With r²SCAN, we obtain for triclinic EuVO₈Se₂ (P-1, triclinic) a conduction-band effective mass along a of 20 m0.
Calculations on monoclinic Ba₂(H₂PO₃)₂(C₂O₄) (C2/c, monoclinic) with r2SCAN+rVV10 yield an electron effective mass along a direction 8° from the reciprocal axis c* of 3.3 m0, an electron effective mass along a direction 8° from [100] of 4.9 m0 and an effective electron mass in the b direction of 7.9 m0.
Calculations on monoclinic Ti₃Pb₂O₈ (C2/m, monoclinic) with r2SCAN+rVV10 yield an effective electron mass in the b direction of 1.1 m0, an electron effective mass along a direction 27° from [100] of 1.7 m0 and an electron effective mass along a direction 27° from the reciprocal axis c* of 4.2 m0.
With r²SCAN, we obtain for monoclinic Rh₂CoK₃Se₆ (C2/m, monoclinic) a conduction-band effective mass along a of 0.36 m0, an effective electron mass in the b direction of 0.37 m0 and an electron effective mass perpendicular to the ab plane of 0.72 m0.